Fe<sub>3</sub>Mn (P4/mmm) by PBEsol -> E<sub>f</sub> 0.05 eV atom⁻¹